{"formula": "MgAl2Se4", "sg": "I-4", "xc": "SOGGA", "lowest q = 0 optical phonon frequency ν_opt (minus sign if imaginary) [1/cm]": 77.86, "mean high-frequency relative permittivity": 5.840, "static refractive index n(0) averaged over directions": 2.417, "birefringence (ne − no)": 0.036}
{"formula": "tetragonal IrMo2Si3", "sg": "P4/mmm, No. 123", "xc": "BEEF-vdW", "lowest q = 0 optical phonon frequency ν_opt (minus sign if imaginary) [1/cm]": 48.62}